First-principles data

At the HSE06-D3//r²SCAN+rVV10 level, MeOH adsorbed on bare β-Si3N4(10-10) (coverage 0.76 per nm², intact) (remark: not checked against measurements) shows an adsorption energy (negative if bound) of -1.89 eV.
According to DFT-r2SCAN, an O atom (bonded to 3 Ga at 1.83 to 1.94 Å) in amorphous In-Ga-Zn oxide (In:Ga:Zn = 2:3:1) (defect-free, quenched sample 4) (remark: such values missed their lab check; a learned potential made the glass) has a ¹⁷O quadrupolar coupling constant C_Q of 5.65 MHz and a η<sub>Q</sub> of 0.41.
According to DFT-HSE06, an O vacancy near the interface of HfO2 on GaN(0001) (3.7 Å into the amorphous HfO2 from interface 1, the Ga face, (0001), of GaN against HfO2, at a site bonded to 3 Hf) (remark: one site in one model) has a total spin magnetization in charge state 0 of 0.00 μB and a smallest Hf-Hf interatomic distance across the vacant site (charge state 0) of 3.45 Å.
According to rev-vdW-DF2, the band of the In-O stretch of OH bonded to In and Zn (mixed with the Al-O stretch of O bonded to Al, Ga and In; Ga-O stretch of O bonded to Al, Ga and In; 2 modes per cell) at the reacting site after the step O-H* + O-AlMe2* → (O)2AlMe* + CH4 (earlier: AlMe3 monomer binds at O-H and loses Me as CH4) on amorphous InGaZnO4 with 6.9 OH per nm² (1.2 nm² cell) (remark: one small patch, and a learned potential made the glass; the product may have lower forms) has a mean bond distance of the stretching bonds of 2.086 Å.
According to DFT-r2SCAN, an argon interstitial defect (Ar<sub>i</sub>) in tetragonal Zn<sub>2</sub>SnO<sub>4</sub> (P4<sub>1</sub>22, #91) (remark: the guest may have taken a host atom's site; this charge state isn't settled) has a net atomic charge of Ar from Bader analysis, defect charge state +3 of 0.00 e.
At the rev-vdW-DF2//r²SCAN+rVV10 level, the removal of one surface atom as RhO2(g) on Rh(111) + 5.4 O/nm² (adsorbed on the bare surface) (lateral cell area of 0.75 nm²) (remark: not checked against measurements; an upper bound; its electronic state is in doubt; r2SCAN+rVV10's magnetism here may be an artefact) shows a lowest-energy removal cost among the sites examined, any ligands taken off the surface of 6.75 eV.
According to LC-ωPBE-D3(BJ)/SMD//B3LYP-D4, the aqueous cleavage of the Si-N bond of SiCl(OH)2-NHSiH3 (a cluster model of nitride with leftover Cl) by HF with H3PO4 (3 extra explicit H2O, [preassociated etchant] = 1 M, associative mechanism) (remark: this method missed its lab check; ωB97M-V's Si-N barriers are far below those from measured etch rates) has a Gibbs free energy barrier at 25 °C (largest rise from the reactants or any preceding minimum) of 46.3 kJ/mol and a lg(k/s⁻¹) per bond from Eyring theory at 25 °C and c(preassociated etchant) = 1 mol/L of 4.7.
According to rev-vdW-DF2//r²SCAN+rVV10, the reaction Sb(CH3)3(g) → Sb(CH3)2* + CH3* (dissociative adsorption) at the two atoms of one dimer (bare As and bare As) on clean β2(2×4) reconstruction of InAs(001) (top-dimer site, 2.96 nm² simulation cell) (remark: r2SCAN+rVV10 missed its lab check on barriers; a higher saddle may lie on the way; the adsorbed state is at another site; the saddle covers only part of the step) has an energy barrier measured from the adsorbed state of 2.26 eV.
At the DFT-r2SCAN level, an O atom (neighbours Zn at 1.94 Å (which has 4 O), Ga at 1.99 Å (4 O), In at 2.10 Å (4 O), Zn at 2.11 Å (5 O); 2.41 Å from the defect) at an O vacancy (charge +2; the missing O was bonded to 1 In, 1 Ga and 1 Zn; nearest metals Zn at 2.5 Å, In at 2.8 Å, Ga at 2.9 Å, Ga at 3.2 Å and Zn at 3.3 Å) in a-InGaZnO (In:Ga:Zn = 1:2:1) (remark: such values missed their lab check; a learned potential made the glass; the sign means little, as η is near 1) shows a ¹⁷O quadrupolar coupling constant C_Q of 1.86 MHz and a η<sub>Q</sub> of 0.96.
At the LAK on r²SCAN geometries level, an O atom (bonded to 1 In and 2 Ga; 2.60 Å from the defect) at interstitial H (charge +1; as a hydroxyl; nearest metals Ga at 2.4 Å, Ga at 2.6 Å, Ga at 2.9 Å, Ga at 2.9 Å and In at 3.1 Å) in amorphous In-Ga-O with In:Ga = 1:5 (remark: such values missed their lab check; a learned potential made the glass; includes a lasting rearrangement of the glass; the sign means little, as η is near 1) shows a ¹⁷O quadrupolar coupling constant C_Q of -5.18 MHz.
At the harmonic transition-state theory on rev-vdW-DF2 level, the dissociation of adsorbed Al(CH<sub>3</sub>)<sub>2</sub>Cl into adsorbed Al(CH<sub>3</sub>)<sub>2</sub> and Cl on CO-precovered Al/Ni-terminated NiAl(110) (8.5 CO/nm²) (simulation cell of 0.94 nm² in the surface plane) (remark: this method missed its lab check on clean surfaces' barriers; the saddle has no imaginary mode on a rigid slab; may be too fast, as any rise to the separated fragments isn't counted) shows a log10(k<sub>f</sub>/s⁻¹) at 200 °C of 9.3, a log10(k<sub>f</sub>/s⁻¹) at 300 °C of 9.9 and a log10(k<sub>f</sub>/s⁻¹) at 400 °C of 10.4.
At the r²SCAN+rVV10 on r²SCAN geometries level, an additional iridium atom in the amorphous Y<sub>2</sub>Si<sub>2</sub>O<sub>7</sub> matrix (charge q = -1, E<sub>F</sub> − E<sub>VBM</sub> = E<sub>g</sub>/2, mean of the per-cell minimum-energy sites) (remark: not checked against measurements; a learned potential made the glass; the glass settled further in some cells) shows an insertion energy relative to bulk Ir of 4.47 eV and a solution energy relative to a free Ir atom of -3.11 eV.